Calculated properties

* reaction of [Pt(OH)4(H2O)2] with HSO4⁻ and H⁺ in water to give [Pt(SO4)(OH)2(H2O)3] and H2O, ligand, in any protonation state: sulfate: r²SCAN-D4/SMD//B3LYP-D4 with no outer waters and a literature proton hydration energy (remark: not checked against measurements, and ωB97M-V/SMD's mean absolute error on binding constants is 9.3 log units) log K_eq at 25 °C 6.8
* a-Ga-Zn-O (cation ratio Ga:Zn = 5:1), O atom (bonded to 2 Ga and 1 Zn at 1.82 to 2.03 Å), defect-free, quenched sample 8: r²SCAN (remark: such values missed their lab check; a learned potential made the glass) electric quadrupole coupling constant C_Q of the O-17 nucleus 5.76 MHz, quadrupole asymmetry parameter η 0.55